| Formula | Symmetry | Functional | Inverse range of the screening [Å⁻¹] |
|---|---|---|---|
| ZnSnF6 (zinc hexafluorostannate) | R-3, No. 148 | a fit to the RPA's screening (on r2SCAN's bands) | 1.44 |
| CaWO4 | I41/a | a fit to the RPA's screening (on r2SCAN's bands) | 1.43 |
| Zn2GeS4 | I-42m | a fit to the RPA's screening (on r2SCAN's bands) | 1.27 |
| Cu2Sr4O7 | P21/c, No. 14 | a fit to the RPA's screening (on r2SCAN's bands) | 1.33 |
| GaGeO3 | P-31m, No. 162 | a fit to the RPA's screening (on r2SCAN's bands) | 1.38 |
| ordered Ga0.75Al0.25Sb | P-43m, No. 215 | a fit to the RPA's screening (on r2SCAN's bands) | 1.14 |
| Sc2MgO4 | Fd-3m, No. 227 | a fit to the RPA's screening (on r2SCAN's bands) | 1.41 |
| CaFe2O4-type strontium yttrium oxide | - | a fit to the RPA's screening (on r2SCAN's bands) | 1.42 |
| ordered Ge0.125Si0.875 | P-43m, No. 215 | a fit to the RPA's screening (on r2SCAN's bands) | 1.22 |
| Ba2S3 | I41md | a fit to the RPA's screening (on r2SCAN's bands) | 1.25 |
| Al2Se3 (aluminum selenide) | Cc, No. 9 | a fit to the RPA's screening (on r2SCAN's bands) | 1.18 |
| Mg6N3I2Br | P-3m1, No. 164 | a fit to the RPA's screening (on r2SCAN's bands) | 1.26 |
| BeSr2Si2O7 | P-421m, No. 113 | a fit to the RPA's screening (on r2SCAN's bands) | 1.43 |
| Mg2PN3 | Cmc21 | a fit to the RPA's screening (on r2SCAN's bands) | 1.40 |
| Li3SbS4 (lithium thioantimonate) | Pmn21, No. 31 | a fit to the RPA's screening (on r2SCAN's bands) | 1.18 |
| Lu3TaO7 | C2221 | a fit to the RPA's screening (on r2SCAN's bands) | 1.45 |
| NaGaTe2 | I4/mcm | a fit to the RPA's screening (on r2SCAN's bands) | 1.14 |
| Cu2ZnGeSe2S2 | Pmn21 | a fit to the RPA's screening (on r2SCAN's bands) | 1.25 |
| GaCa3N3 | P63/m, No. 176 | a fit to the RPA's screening (on r2SCAN's bands) | 1.30 |
| K2NaAlAs2 | Ibam | a fit to the RPA's screening (on r2SCAN's bands) | 1.10 |
| Mo2Ta2O11 | R-3m, No. 166 | a fit to the RPA's screening (on r2SCAN's bands) | 1.27 |
| ScY2N3 | P-3m1, No. 164 | a fit to the RPA's screening (on r2SCAN's bands) | 1.42 |
| CdAg2SiTe4 | I-42m, No. 121 | a fit to the RPA's screening (on r2SCAN's bands) | 1.16 |
| SrC4O4 (strontium squarate) | I4/mcm, No. 140 | a fit to the RPA's screening (on r2SCAN's bands) | 1.37 |